{"compound": "ordered Sn0.125Ge0.125Si0.75O2", "space_group": "Immm", "method": "PBE", "remark": "doubtful: it includes the strain energy of another functional's geometry", "GeSi3O8–SnSi3O8 mixing energy (Cmmm endmembers as reference) [meV atom⁻¹]": 5.898}